LaPtZnGa (R3m) by DFT-PBEsol → electronic DOS in a window of about ±0.2 eV centered on the Fermi energy 0.628 states/eV per atom, average band velocity magnitude at EF 3.873 10⁵ m/s
Mg3GaN (Pm-3m) by DFT-PBEsol → electronic DOS in a window of about ±0.2 eV centered on the Fermi energy 0.302 states/eV per atom, isotropic shear modulus μ (Hill approximation) 54.61 GPa, VRH Young's modulus 132.7 GPa, elastic stiffness coefficient c11 135.3 GPa, elastic stiffness coefficient c12 48.79 GPa, elastic stiffness coefficient c44 63.84 GPa
BiSbTe3 (R3m) by DFT-PBEsol (remark: doubtful: the k-mesh, or the interpolation on it, may be too coarse) → electronic DOS in a window of about ±0.2 eV centered on the Fermi energy 0.471 states/eV per atom
CoPt3Cu2 (P3m1) by DFT-PBEsol → electronic DOS in a window of about ±0.2 eV centered on the Fermi energy 0.736 states/eV per atom, spin polarization near EF -40.67 %, highest spin moment of any atom 1.836 μ_B
ZrAgTeSe (R3m) by BLYP → electronic DOS in a window of about ±0.2 eV centered on the Fermi energy 0.589 states/eV per atom, average band velocity magnitude at EF 3.721 10⁵ m/s
Sr (Im-3m) by DFT (r2SCAN) → electronic DOS in a window of about ±0.2 eV centered on the Fermi energy 1.199 states/eV per atom
molybdenum monoarsenide (MoAs) (I4_1md), constrained to the NbAs lattice by DFT (LDA) → electronic DOS in a window of about ±0.2 eV centered on the Fermi energy 0.757 states/eV per atom, average band velocity magnitude at EF 3.318 10⁵ m/s, isotropic shear modulus μ (Hill approximation) 78.85 GPa, VRH Young's modulus 200.9 GPa, elastic stiffness coefficient c11 244.3 GPa, elastic stiffness coefficient c12 117.4 GPa
ZrTiNbN3 (Imm2) by RPBE → electronic DOS in a window of about ±0.2 eV centered on the Fermi energy 0.412 states/eV per atom
CoAg (P-6m2) by DFT (r2SCAN) → electronic DOS in a window of about ±0.2 eV centered on the Fermi energy 0.503 states/eV per atom, average band velocity magnitude at EF 5.513 10⁵ m/s, spin polarization near EF -48.44 %, highest spin moment of any atom 2.062 μ_B
ScBP2 (P-3m1) by revTPSS → electronic DOS in a window of about ±0.2 eV centered on the Fermi energy 0.452 states/eV per atom
NbW7 (Cmmm) by DFT (r2SCAN) → electronic DOS in a window of about ±0.2 eV centered on the Fermi energy 0.373 states/eV per atom
PtNi3Al4 (R3), +0.5% uniaxial strain along [0001] by DFT-PBEsol → electronic DOS in a window of about ±0.2 eV centered on the Fermi energy 0.258 states/eV per atom, E(ε) − E(0) 0.188 meV per atom, uniaxial tensile stress (negative in compression) 0.974 GPa